Calculated properties

Na2Ni7O14 [P-1] by r2SCAN+U -> net spin moment 0.00 μB/atom
Ge5Ni3Sr2 [Ibam] by r2SCAN -> reflectivity (450 nm) 40 %, reflectivity (550 nm) 45 %, reflectivity (633 nm) 53 %, reflectivity (650 nm) 54 %
C5Ni2Sc4 [Pmm2] by r2SCAN -> first-neighbor distance r(C–C) 1.39 Å, distance between the nearest nickel and carbon atoms 1.87 Å, distance between the nearest scandium and carbon atoms 2.17 Å
Al6Ca2Sr [P6/mmm] by r2SCAN -> colour parameter L* 80, a* coordinate in CIELAB color space 1, color parameter b* 8, colour coordinate C* (CIELAB) 8
AuCuGa4 [P4/mmm] by r2SCAN -> Re ε_r at 633 nm wavelength -8.4, imaginary part of the dielectric function at 633 nm 26
CsF10Sc3 [Pmma] by r2SCAN shifted to the HSE06 gap -> refractive index extrapolated to infinite wavelength 1.51, electronic part of the relative permittivity (ε_el) 2.27, index of refraction n for 589 nm light 1.52, optical birefringence (λ → ∞) 0.023, birefringence Δn at 589 nm 0.024, Abbe number V_d 81
I2NbS2 [C2/m] by r2SCAN+rVV10 -> Nb 4d electron count per atom (filled states) 4.1, S 3p electron count per atom (filled states) 4.1, I 5p electron count per atom (filled states) 5.2, centre of gravity of the occupied I 5p states with respect to the top of the valence band -2.22 eV
Al4Ba2Ga3In [P-4m2] by r2SCAN -> distance between the nearest gallium and aluminum atoms 2.62 Å, distance between the nearest indium and aluminum atoms 2.76 Å, distance between the nearest barium and aluminum atoms 3.51 Å
Al14Ti [P42/mnm] by r2SCAN -> unscreened free-carrier plasma energy ħω_p 5.13 eV, minimum unscreened ħω_p over polarizations 4.31 eV, position of the lowest plasmon resonance 16.07 eV, −Re(ε)/Im(ε) at a wavelength of 633 nm 0.87, α_s (opaque sample) 19 %, light transmittance τ_v of a 10 nm layer 8 %
Cr2F12Mg [P-1] by r2SCAN + SOC -> μ_orb of Cr (spins ∥ [0.91 1 −0.29]) -0.009 Bohr magnetons, μ_orb of Cr (spins ∥ [0.96 1 0.97]) -0.033 Bohr magnetons
Ir3Sn2Zr2 [R3m] by r2SCAN -> distance between the nearest zirconium and iridium atoms 2.72 Å, distance between the nearest iridium and tin atoms 2.75 Å
Ag3Cu3P2S8 [P1] by r2SCAN -> energy spacing of the two uppermost valence bands 0.22 eV
Ag3Ga2La [C2/m] by r2SCAN -> ΔH_f -0.33 eV atom⁻¹
AgBa2P [R-3m] by r2SCAN+rVV10 -> m_e* in the ab plane 0.35 m_0, m_e*[001] 0.41 m_0
Y2MgCu2 [Cmmm] by r2SCAN -> colour parameter L* 79, a* coordinate in CIELAB color space -1, color parameter b* 3, colour coordinate C* (CIELAB) 3
BaHgK2Sb2 [Pmc21] by HSE06 -> calculated direct band gap 0.33 eV, calculated band gap with SOC 0.15 eV, calculated direct gap E_g,dir with spin-orbit coupling included 0.15 eV
Y4GaCSb [Cmcm] by r2SCAN -> volume-specific absorption cross-section σ_abs/V of a small sphere in H₂O (400–700 nm) 16 μm²/μm³, volume-specific absorption cross-section σ_abs/V of a small sphere in H₂O (700–1350 nm) 5.6 μm²/μm³
CaIrZn [C2/m] by r2SCAN -> ΔH_f -0.45 eV atom⁻¹
Ce3InPdPt2Sn2 [Amm2] by r2SCAN -> calculated band gap with SOC 0.00 eV
ClErO4Sb2 [P4/mmm] by r2SCAN shifted to the HSE06 gap -> refractive index extrapolated to infinite wavelength 2.30, electronic part of the relative permittivity (ε_el) 5.29, index of refraction n for 589 nm light 2.42, optical birefringence (λ → ∞) 0.098, birefringence Δn at 589 nm 0.058, direct absorption edge (α = 1 μm⁻¹) 2.50 eV
GaMgRu2Sc4 [R-3m] by r2SCAN -> Sc 3d electron count per atom (filled states) 1.9, occupied Sc 3d band centre relative to E_F -1.80 eV, Ru 4d electron count per atom (filled states) 7.6, occupied Ru 4d band centre relative to E_F -1.99 eV, Ga 4s electron count per atom (filled states) 1.2, occupied Ga 4s band centre relative to E_F -6.77 eV
Br6CsIn2Np [R3] by r2SCAN+U -> Np 5f electron count per atom (filled states) 4.2, centre of gravity of the occupied Np 5f states with respect to the top of the valence band -0.47 eV, Br 4p electron count per atom (filled states) 5.4, centre of gravity of the occupied Br 4p states with respect to the top of the valence band -2.52 eV
HfRh5 [Cmmm] by r2SCAN -> elastic modulus c11 369 GPa, elastic modulus c12 192 GPa, elastic modulus c13 192 GPa, elastic modulus c22 365 GPa, elastic modulus c23 182 GPa, elastic modulus c33 370 GPa
Cl3Cs3I6Sb2 [P-3m1] by r2SCAN+rVV10 -> average net Bader charge per Cs atom 0.86 e, average net Bader charge per Sb atom 1.24 e, average net Bader charge per I atom -0.49 e, average net Bader charge per Cl atom -0.72 e